First-principles data

## ScMnPd6 (P4/mmm)
GGA-PBEsol results
formation energy: -0.51 eV/atom

## CdRuNi2C (P4/mmm), +4.5% uniaxial strain along [100]
GGA-PBEsol results
mean atomic volume: 12.1 Å³/atom

## ordered Mg0.8Zn0.2S (R3m)
sX-LDA results
theoretical minimum direct band gap: 3.500 eV

## Al6AsSb5 (Pmm2)
r²SCAN results
isotropic aggregate V_P: 5.019 km/s
S-wave velocity of the polycrystalline material: 2.875 km/s
elastic Debye temperature θ_D: 311.9 K